Task: estimate the HSE06 hybrid DFT result for tetragonal CuAuI2 (copper gold iodide) in P-4m2, no. 115 (remark: doubtful: it includes the strain energy of another functional's geometry).
Answer: energy of mixing from CuI and AuI in the F-43m structure 5.574 meV/atom

Q: What does DFT-LDA give for cubic CuAu3I4 (copper gold iodide) in P-43m, no. 215 (remark: doubtful: it includes the strain energy of another functional's geometry)?
A: The energy of mixing from CuI and AuI in the F-43m structure is 0.201 meV/atom.

Q: What does HSE06 hybrid DFT give for Cu3AuI4 in P-43m (remark: doubtful: it includes the strain energy of another functional's geometry)?
A: The energy of mixing from CuI and AuI in the F-43m structure is 4.132 meV/atom.